Calculated properties

| compound | symmetry | system | theory | calculated electronic band gap [eV] |
|---|---|---|---|---|
| BiSnCs | P63mc, hexagonal | (10-10)-oriented surface, 15.8 Å film | GGA-PBEsol | 0.00 |
| Sn2SrGe2 | P-3m1, trigonal | (11-20)-oriented surface, 9.6 Å film | PBEsol+D3(BJ) | 0.00 |
| YPtAg | - | (010) film, about 14 Å thick (on the ordered crystal's own axes), with Lu for the outermost Y | HSE12s | 0.00 |
| Cr2CoTe4 | C2/m, monoclinic | (001)-oriented surface, 11.6 Å film | HSE06 hybrid DFT | 0.00 |